DFT results

## Co2 Ga1 Sc5 (space group #140)
DFT (r2SCAN) results
Sc 3d partial density of states at the Fermi level per eV per Sc atom: 0.74
Co 3d partial density of states at the Fermi level per eV per Co atom: 0.58
Ga 4s partial density of states at the Fermi level per eV per Ga atom: 0.017
Ga 4p partial density of states at the Fermi level per eV per Ga atom: 0.50

## C9H7ClO2 (space group #14)
r²SCAN+rVV10 shifted to the HSE06 gap results
long-wavelength index of refraction: 1.71
electronic dielectric constant: 2.91
index of refraction n for 589 nm light: 1.73
birefringence Δn at long wavelengths: 0.064
refractive-index anisotropy at 589 nm: 0.067
Abbe number Vd: 53

## Au1 Ga8 Zn2 (space group #12)
DFT (r2SCAN) results
bare conduction-electron plasma energy Ep: 5.70 eV
lowest principal unscreened plasma frequency: 4.82 eV
lowest plasmon energy: 13.41 eV
negative of the ratio of the real to the imaginary part of the permittivity at 633 nm: 0.71
absorptance averaged over the solar spectrum in the opaque limit: 24 %
VLT (10 nm film): 12 %

## Hf4 Rh1 Ru3 (space group #139)
DFT (r2SCAN) results
⟨V_Bader⟩(Hf): 12.9 Å³
⟨V_Bader⟩(Ru): 21.0 Å³
⟨V_Bader⟩(Rh): 20.6 Å³